Computed values

Task: estimate the DFT-LDA result for wurtzite-structure Al0.75Sc0.25N with 16.7% of its cation sites occupied by Y ((0001) film at +3% biaxial strain, one quasi-random Al28Sc12Y8N48 cell) (remark: the same calculation in HSE06 missed its lab check).
Answer: calculated band gap (counting any defect levels) 2.16 eV

Task: estimate the rev-vdW-DF2 on r²SCAN+rVV10 geometries result for the reaction Si-O + HCl → Si-Cl + H-O of one molecule with one Si-O bond in methylated silica glass (SiCOH) with three Si atoms for every two methyl groups (simulation cell Si27C18O45H54) (at one 1.62 Å bond picked as typical, with the attacked Si bonded to 4 O, and the leaving O to 2 Si at an angle of 139° to the bond) (remark: the same calculation in r2SCAN+rVV10 missed its lab check on reaction energies; the glass is a bond-switching model).
Answer: reaction energy (from the free gas and the empty glass, negative if favourable) 0.39 eV

Task: estimate the r²SCAN + Boltzmann transport result for fcc Ir(111) with one adsorbed F atom per cell (102 Å² surface cell) (remark: this method missed its lab check).
Answer: diffuseness 1 - p of electron scattering (share of drift momentum lost, 0 if specular) 0.601, added resistivity times thickness per surface of a thick film 3.52 μΩ cm nm, diffuse-scattering cross-section per defect 9.7 Å² and rise in resistivity times thickness over the clean surface's, scaled to one defect per nm² 0.57 μΩ cm nm

Task: estimate the r²SCAN+rVV10 result for rs-GaN with 25 cation% Mg and 25 cation% Ti (stress-free, one quasi-random Ga24Mg12Ti12N48 cell) (remark: this method missed its lab check).
Answer: energy relative to the wurtzite phase 249.8 meV per formula unit

Q: What does r2SCAN meta-GGA give for wurtzite ZnO with Mg on 50% of the cation sites ((0001) film at +3% biaxial strain, one quasi-random Zn24Mg24O48 cell, single domain) (remark: the same calculation in r2SCAN+rVV10 missed its lab check)?
A: The piezoelectric constant d33,f of a clamped film (along its normal) is 25.69 pm/V.

Q: What does r2SCAN meta-GGA give for an In atom (bonded to 6 O; 3.08 Å from the defect) at interstitial H (charge -1; as a hydroxyl; nearest metals Ga at 2.4 Å, Zn at 2.5 Å, Zn at 2.5 Å, In at 2.6 Å and In at 3.1 Å) in amorphous InGaZnO4 of low density (5.24 g/cm³) (remark: not checked against measurements; a learned potential made the glass; metals trap two of the electrons, and in HSE06 such forms are almost never as stable as charge +1; includes a lasting rearrangement of the glass; without the cell's charged background, about 0.2 eV higher per unit of positive charge; with the core hole its sign may differ)?
A: The initial-state In 1s binding-energy shift (relative to its element's mean in the defect-free film) is 0.16 eV and the initial-state In 1s binding-energy shift (relative to the same atom without the defect) is -0.26 eV.

Q: What does transition-state theory on HSE06-D3(BJ)//r²SCAN+rVV10 give for WCl5 adsorbed on a full inhibitor layer of acetic acid (bound by AcOH + OH* → C2H3O2* + H2O; 3.4 per nm²) on a-SiO2 with a surface OH coverage of 4.1 per nm² (1.45 nm² cell) (remark: not checked against measurements; one patch of a glass that a learned potential made; the slab has a lower form; with estimated vibrations)?
A: The Arrhenius activation energy of molecular desorption (400 °C) is 1.20 eV, the log10 of the rate constant of molecular desorption in s⁻¹ (250 °C) is 5.7, the log10 of the rate constant of molecular desorption in s⁻¹ (400 °C) is 8.3 and the log10 of the rate constant of molecular desorption in s⁻¹ (550 °C) is 9.9.

Task: estimate the PBE0-D3(BJ) result for gaseous Bi(NHtBu)3.
Answer: dipole moment 1.76 D, HOMO energy -5.68 eV, calculated HOMO-LUMO gap 5.38 eV, zero-point energy 1083.2 kJ/mol, standard entropy at 298 K 655 J/(mol K) and harmonic wavenumber of the strongest infrared band 1248 cm-1

Q: What does HSE06 on r²SCAN+rVV10 geometries give for polar orthorhombic (Pca21) Hf0.5Zr0.5O2 with Y on 6.25% of the cation sites and compensating vacancies on 1.56% of the O sites ((111) film at +3% biaxial strain, one quasi-random Hf15Zr15Y2O63 cell, uniform polarization reversal through the tetragonal structure) (remark: not checked against measurements; the tetragonal structure is distorted)?
A: The switching barrier is 15.7 meV per formula unit.

Task: estimate the PBE0-D3(BJ)//ωB97X-D3(BJ) result for the gas-phase dissociation AlH2(NMe3) → AlH2 + NMe3 (remark: not checked against measurements).
Answer: bond dissociation energy at 0 K 1.20 eV

Q: What does rev-vdW-DF2 give for Mo(N(CH3)2)4 adsorbed on Mo(110) (remark: this method missed its lab check on binding energies; some starts fell apart, so it may be short-lived)?
A: The harmonic free energy of adsorption at 10 Pa (200 °C) is -2.27 eV, the harmonic free energy of adsorption at 10 Pa (300 °C) is -1.90 eV and the harmonic free energy of adsorption at 10 Pa (400 °C) is -1.54 eV.

Task: estimate the RPBE//r²SCAN+rVV10 result for H2O adsorbed on a full inhibitor layer of (dimethylamino)trimethylsilane (bound by SiMe3(NMe2) → SiC5H14N* + ½ H2; 1.8 per nm²) on bare Pt(111) slab (1.67 nm² cell) (remark: r2SCAN+rVV10 missed its lab check on layers' densities and losses).
Answer: molecular adsorption energy (negative if bound) 0.21 eV

Task: estimate the LAK + Landauer transport result for interstitial C at the Σ7 (321)[-111] symmetric tilt grain boundary in CsCl-type NiAl (1.09 solute atoms per nm²) (remark: the same calculation in r2SCAN missed its lab check on pure metals' clean boundaries; may not be converged).
Answer: specific resistance added to the clean boundary's 0.151 fΩ m², specific resistance 0.942 fΩ m², mean electron reflection probability 49.5 % and Landauer conductance per area 0.5262 ×10¹⁵ S/m²

Q: What does RPBE ΔSCF on r²SCAN+rVV10 geometries give for a surface Cu atom (bonded to H and 9 Cu; level with the adsorbate-free surface's top heavy atom; one of 3 alike) beside adsorbed atomic H on Cu(111) (clean surface) (coverage 1.14 per nm²)?
A: The core-level Cu 2p3/2 binding energy (from the Fermi level, calibrated to one measured line) is 932.71 eV and the core-level Cu 2p3/2 binding-energy shift (relative to the substrate's own line) is -0.10 eV.

Task: estimate the r²SCAN+rVV10 result for vacancy-compensated Mg-doped Pca2₁ Hf0.5Zr0.5O2, Mg on 3.12% of cation sites and vacancies on 1.56% of O sites ((001) film at -2% biaxial strain, one quasi-random Zr16Hf15MgO63 cell) (remark: not checked against measurements).
Answer: lattice constant a 5.137 Å, lattice constant b 4.937 Å and lattice constant c 5.142 Å

Task: estimate the r²SCAN-D4//ωB97X-D3(BJ) result for the gas-phase dissociative ionization e⁻ + SnMeF2 → SnMeF + F⁺ + 2 e⁻ (remark: not checked against measurements).
Answer: thermochemical threshold energy at 0 K 21.30 eV